First-principles data

freestanding (001)-oriented tetragonal ZrO<sub>2</sub> (P42/nmc) thin film with a thickness of 6 cation layers, 2 adsorbed HCl per face per 26 Å² surface unit cell, indices based on a 3.6 × 3.6 × 5.2 Å unit cell | HSE06 on r2SCAN+rVV10 geometries (remark: this method missed its lab check; sensitive to the arrangement of H; the k-mesh can miss a band edge) | ionisation energy I from bulk E<sub>v</sub> (mean of top and bottom faces) 9.99 eV
amorphous In-Ga mixed oxide with a molar In-to-Ga ratio of 1:1, O vacancy holding one H (charge 0; as H on metal; the missing O was bonded to 1 In and 2 Ga; nearest metals In at 1.6 Å, Ga at 2.0 Å, Ga at 2.7 Å, Ga at 3.5 Å and In at 3.7 Å) | HSE (remark: not checked against measurements; a learned potential made the glass) | E<sub>q</sub> − ½(E_(q−1) + E_(q+1)) (> 0: charge state q never stable) 1.15 eV